| Formula | Space group | System | Method | Remark | Mobility of electrons in the cell [cm²/(V s)] | Mobility of holes in the cell [cm²/(V s)] |
|---|---|---|---|---|---|---|
| Mg2ZnP2 | No. 156 | - | AMSET (on r2SCAN's bands) | - | 124.0 | 42.1 |
| BaZnOSe | Cmcm | light: lamp, lifetime: 1, gap: HSE06, bands: semilocal | AMSET (on r2SCAN's bands) | - | 35.2 | 14.2 |
| Cs2Pt3Se4 | Fmmm | - | AMSET (on r2SCAN's bands) | - | 7.7 | 5.4 |
| In3AlP4 | No. 121 | light: 638, lifetime: 1, gap: HSE06, bands: semilocal, shift: -0.08 | AMSET (on r2SCAN's bands) | with an input set by hand | 1366.4 | 111.3 |